Simulation summary

Formula & System & Theory & Remark & Result \\
\hline
the sublimation ZnCl2(s) → ZnCl2(g) & layered structure, space group P42/nmc, 2 formula units per primitive cell & r2SCAN-D4//rev-vdW-DF2 & the same calculation in rev-vdW-DF2 missed its lab check on differences between like compounds & vibrationless sublimation energy Δ$_{sub}$E at 0 K 149.3 kJ mol⁻¹; ΔH$_{sub}$(298 K) 145.9 kJ mol⁻¹; DFT-D4 dispersion term in the electronic sublimation energy 21.9 kJ mol⁻¹ \\
solid Cu(C8H15N2)2 (C8H15N2 has SMILES CC[N-]C(C)=CC(C)=NC) & molecular crystal in the P$\bar{1}$ structure, primitive cell of 4 formula units & r2SCAN-D4//rev-vdW-DF2 & the same calculation in rev-vdW-DF2 missed its lab check on differences between like compounds & vibrationless sublimation energy Δ$_{sub}$E at 0 K 122.2 kJ mol⁻¹; heat of sublimation at 298 K (approximated as static energy − 2RT) 117.2 kJ mol⁻¹; DFT-D4 dispersion term in the electronic sublimation energy 81.0 kJ mol⁻¹ \\